| Formula | Method | Remark | Diffusion barrier for hops on the terrace above the step [eV] | Energy barrier for hops parallel to the step, at its lower edge [eV] | Step-descent barrier by hopping, from the upper step edge [eV] | ES barrier for descent by hopping, E_saddle(step) − E_saddle(terrace) [eV] | Activation energy for step descent via the exchange mechanism, starting at the upper edge [eV] | E_ES (exchange), descent saddle relative to terrace saddle [eV] |
|---|---|---|---|---|---|---|---|---|
| Al/Al(111), single adatom at an A-type step with alternating Al and Cu edge atoms | RPBE | the same calculation in r2SCAN+rVV10 missed its lab check on barriers; the added element's arrangement is assumed | 0.058 | 0.438 | 0.004 | -0.007 | 0.004 | -0.007 |
| single Sn adatom at a close-packed step on vicinal Cu(100) | RPBE | the same calculation in r2SCAN+rVV10 missed its lab check on barriers | 0.424 | 0.191 | 0.770 | 0.333 | 0.380 | -0.057 |